Calculated properties

Formula, System, Theory, Remark, ¹⁷O C_Q [MHz]
a-InGaZnO₄ cooled at a rate of 270 × 10¹² K/s, "O atom (bonded to 2 In and 1 Ga; 1.85 Å from the defect) at an O vacancy holding two H (charge +2; as one H on metal and a hydroxyl; the missing O was bonded to 2 In and 2 Ga; nearest metals Ga at 1.8 Å, In at 2.0 Å, Ga at 2.4 Å, In at 2.6 Å and In at 3.7 Å)", HSE06 on r2SCAN geometries, such values missed their lab check; a learned potential made the glass, 3.75